At the r²SCAN level, BeSiP₂ (I-42d, no. 122) shows a cell volume per atom of 16.7 Å^3/atom.